Calculated properties

1. cubic PtP4F12 in I-43m: G₀W₀@r2SCAN (with r2SCAN's spin-orbit coupling added) computed spin-orbit-corrected G0W0 minimum direct gap 8.24 eV, computed ΔE_g (direct minus fundamental, SOC-corrected G0W0) 0.00 eV
2. tetragonal TiBi4Si2O12 in I-42d: G₀W₀@r2SCAN (with r2SCAN's spin-orbit coupling added) computed spin-orbit-corrected G0W0 minimum direct gap 5.50 eV, computed ΔE_g (direct minus fundamental, SOC-corrected G0W0) 0.10 eV
3. Sc4TeS5 in C2: G₀W₀@r2SCAN (with r2SCAN's spin-orbit coupling added) computed spin-orbit-corrected G0W0 minimum direct gap 2.41 eV, computed ΔE_g (direct minus fundamental, SOC-corrected G0W0) 0.19 eV
4. triclinic Nb2ZrCl6 in P-1: G₀W₀@r2SCAN (with r2SCAN's spin-orbit coupling added) computed spin-orbit-corrected G0W0 minimum direct gap 1.96 eV, computed ΔE_g (direct minus fundamental, SOC-corrected G0W0) 0.07 eV
5. orthorhombic ordered In0.5Al0.5N in Pna21: G₀W₀@r2SCAN (with r2SCAN's spin-orbit coupling added) computed spin-orbit-corrected G0W0 minimum direct gap 3.11 eV, computed ΔE_g (direct minus fundamental, SOC-corrected G0W0) 0.00 eV
6. monoclinic Ir2HgS5 in C2/m: G₀W₀@r2SCAN (with r2SCAN's spin-orbit coupling added) computed spin-orbit-corrected G0W0 minimum direct gap 0.76 eV, computed ΔE_g (direct minus fundamental, SOC-corrected G0W0) 0.00 eV
7. Ba3BiO5 in Pmn21: G₀W₀@r2SCAN (with r2SCAN's spin-orbit coupling added) computed spin-orbit-corrected G0W0 minimum direct gap 3.51 eV, computed ΔE_g (direct minus fundamental, SOC-corrected G0W0) 0.18 eV
8. monoclinic HfInRbO4 in Pm: G₀W₀@r2SCAN (with r2SCAN's spin-orbit coupling added) computed spin-orbit-corrected G0W0 minimum direct gap 5.34 eV, computed ΔE_g (direct minus fundamental, SOC-corrected G0W0) 0.12 eV
9. hexagonal MoTeSe in P63mc: G₀W₀@r2SCAN (with r2SCAN's spin-orbit coupling added) computed spin-orbit-corrected G0W0 minimum direct gap 1.46 eV, computed ΔE_g (direct minus fundamental, SOC-corrected G0W0) 0.44 eV
10. Sr6Bi3O in Fmm2: G₀W₀@r2SCAN (with r2SCAN's spin-orbit coupling added) computed spin-orbit-corrected G0W0 minimum direct gap 1.05 eV, computed ΔE_g (direct minus fundamental, SOC-corrected G0W0) 0.23 eV
11. monoclinic bismuth dioxide in P21: G₀W₀@r2SCAN (with r2SCAN's spin-orbit coupling added) computed spin-orbit-corrected G0W0 minimum direct gap 1.99 eV, computed ΔE_g (direct minus fundamental, SOC-corrected G0W0) 0.12 eV
12. monoclinic Hg2Ag2SiS5 in C2: G₀W₀@r2SCAN (with r2SCAN's spin-orbit coupling added) computed spin-orbit-corrected G0W0 minimum direct gap 1.49 eV, computed ΔE_g (direct minus fundamental, SOC-corrected G0W0) 0.00 eV
13. Bi3SbS6 in P21/m: G₀W₀@r2SCAN (with r2SCAN's spin-orbit coupling added) computed spin-orbit-corrected G0W0 minimum direct gap 1.37 eV, computed ΔE_g (direct minus fundamental, SOC-corrected G0W0) 0.21 eV
14. ZnBeO2 in Pca21: G₀W₀@r2SCAN (with r2SCAN's spin-orbit coupling added) computed spin-orbit-corrected G0W0 minimum direct gap 5.56 eV, computed ΔE_g (direct minus fundamental, SOC-corrected G0W0) 0.00 eV
15. trigonal Ga3SbO6F2 in P-31c: G₀W₀@r2SCAN (with r2SCAN's spin-orbit coupling added) computed spin-orbit-corrected G0W0 minimum direct gap 5.68 eV, computed ΔE_g (direct minus fundamental, SOC-corrected G0W0) 0.17 eV
16. monoclinic SnBa2Te4 in P21/m: G₀W₀@r2SCAN (with r2SCAN's spin-orbit coupling added) computed spin-orbit-corrected G0W0 minimum direct gap 1.63 eV, computed ΔE_g (direct minus fundamental, SOC-corrected G0W0) 0.06 eV
17. zircon-type scandium arsenate: G₀W₀@r2SCAN (with r2SCAN's spin-orbit coupling added) computed spin-orbit-corrected G0W0 minimum direct gap 6.88 eV, computed ΔE_g (direct minus fundamental, SOC-corrected G0W0) 0.00 eV
18. TaS2Br2 in C2/m: G₀W₀@r2SCAN (with r2SCAN's spin-orbit coupling added) computed spin-orbit-corrected G0W0 minimum direct gap 2.98 eV, computed ΔE_g (direct minus fundamental, SOC-corrected G0W0) 0.00 eV
19. orthorhombic bismuth metasilicate in Cmc21: G₀W₀@r2SCAN (with r2SCAN's spin-orbit coupling added) computed spin-orbit-corrected G0W0 minimum direct gap 4.22 eV, computed ΔE_g (direct minus fundamental, SOC-corrected G0W0) 0.06 eV
20. PbAl12O19 in P63/mmc: G₀W₀@r2SCAN (with r2SCAN's spin-orbit coupling added) computed spin-orbit-corrected G0W0 minimum direct gap 6.27 eV, computed ΔE_g (direct minus fundamental, SOC-corrected G0W0) 0.09 eV
21. triclinic Re2Ta2CrO15 in P-1: G₀W₀@r2SCAN (with r2SCAN's spin-orbit coupling added) computed spin-orbit-corrected G0W0 minimum direct gap 2.60 eV, computed ΔE_g (direct minus fundamental, SOC-corrected G0W0) 0.04 eV
22. orthorhombic HfSc2MgTe6 in Fdd2: G₀W₀@r2SCAN (with r2SCAN's spin-orbit coupling added) computed spin-orbit-corrected G0W0 minimum direct gap 0.78 eV, computed ΔE_g (direct minus fundamental, SOC-corrected G0W0) 0.00 eV
23. orthorhombic BeCdTe2 in Pna21: G₀W₀@r2SCAN (with r2SCAN's spin-orbit coupling added) computed spin-orbit-corrected G0W0 minimum direct gap 2.83 eV, computed ΔE_g (direct minus fundamental, SOC-corrected G0W0) 0.00 eV
24. RbAuSe3 in C2/c: G₀W₀@r2SCAN (with r2SCAN's spin-orbit coupling added) computed spin-orbit-corrected G0W0 minimum direct gap 2.34 eV, computed ΔE_g (direct minus fundamental, SOC-corrected G0W0) 0.24 eV